Simulation summary

compound	space group	system	method	remark	result
RuSi₂	Fm3̄m, no. 225	-	r2SCAN meta-GGA	-	softest optical mode frequency at q = 0 (negative if unstable) 257.4 cm-1
HfSnS₄	P2₁/c, no. 14	-	GGA-PBE	-	relative energy vs. the R3̄m polymorph -164.5 meV atom⁻¹
MoSeS	P-3m1	-1.6% biaxial strain in the (0001) plane	DFT-LDA	doubtful	CBM effective mass 0.56 m0
BSb	-	sheet	GGA-PBE	-	calculated direct band gap 0.309 eV
B2 SiRu	-	-	GGA-PBEsol	-	atomic volume 12.4 Å³ per atom
InGa₂AlSb₄	P1, no. 1	P1-ordered, unlike-pair fraction 67%	MACE-MPA-0 (machine-learned potential)	-	compression modulus 47 GPa
MgFe₆Ge₆	P6/mmm, no. 191	-	GGA-PBE	-	heat of formation -0.16 eV atom⁻¹
In4Ga4Se6TeS	Amm2	-	r2SCAN meta-GGA	-	electronic DOS in a window of about ±0.4 eV centered on the Fermi energy 0.038 states/eV per atom
Ru₂CuAl₆	C2/m, no. 12	2.5 GPa	GGA-PBE	-	longest Ru bond length in the first coordination shell 3.207 Å; volume change -1.712 %
Sr₂LaNbO₆	P4/mmm, no. 123	-	MACE-MPA-0 (machine-learned potential)	without LO-TO splitting	top zone-centre optical mode 741 cm-1
GdGa₃O₆	Cm, no. 8	-	GGA-PBEsol	-	directionally averaged hole effective mass (harmonic mean) 1.491 m0; maximum site-projected spin moment 6.769 Bohr magnetons
TaW₆	C2/m, no. 12	-3.6% biaxial (001) strain at constant perpendicular cell length	GGA-PBEsol	doubtful: the k-mesh, or the interpolation on it, may be too coarse	electronic DOS in a window of about ±0.2 eV centered on the Fermi energy 0.389 states/eV per atom
AlBN₂	P3m1, no. 156	(0001) biaxial strain, ε = -3.6%	PW91	-	average high-frequency dielectric constant 4.916
TaW₂	I4/mmm, no. 139	-	GGA-PBE	-	heat of formation -0.11 eV atom⁻¹
RbMnTe2	I-4m2	+3% biaxial strain in the (100) plane	SCAN	-	electronic DOS in a window of about ±0.2 eV centered on the Fermi energy 0.397 states/eV per atom; mean carrier speed at the Fermi energy 3.947 10⁵ m/s; spin polarization ratio near the Fermi energy 99.97 %; maximum site-projected spin moment 4.180 Bohr magnetons
ordered AlTe₀.₅Se₀.₅	P6̄m2, no. 187	-	PET-MAD-S 1.6+D3(BJ) (machine-learned potential)	-	atomic volume 27.9 Å³ per atom